Simulation summary

ScNi₄Si₃ in No. 123; r2SCAN; formation energy -0.64 eV/atom
Th₄C₅ in No. 122; r2SCAN; formation energy -0.30 eV/atom
YAuF6 in C2/c; r2SCAN; formation energy -2.79 eV/atom
Cs3OsO6 in P63/mmc; r2SCAN; formation energy -1.38 eV/atom
MnGaSi in No. 99; r2SCAN; formation energy -0.15 eV/atom
TmPtScO5 in P3m1; r2SCAN; formation energy -2.72 eV/atom
Si3BN5 in P-62c; r2SCAN; formation energy -1.24 eV/atom
Ti₆GaC in No. 148; r2SCAN; formation energy -0.38 eV/atom
Y₂W₂O₇ in No. 5; r²SCAN+U; formation energy -2.84 eV/atom
PdAl2O4 in C2/m; r2SCAN; formation energy -2.46 eV/atom
Au₃TaSe₄ in No. 215; r²SCAN+rVV10; formation energy -0.29 eV/atom
BaCu₃NbO₅ in No. 1; r2SCAN; formation energy -1.95 eV/atom
Cu₃Co₃Se₈ in No. 166; r2SCAN; formation energy -0.29 eV/atom
InSn₃Sb in No. 12; r²SCAN+rVV10; formation energy -0.03 eV/atom
Mn₄Fe₅ in No. 139; r2SCAN; formation energy 0.10 eV/atom
Sc₂Fe₃Sn in No. 164; r2SCAN; formation energy -0.03 eV/atom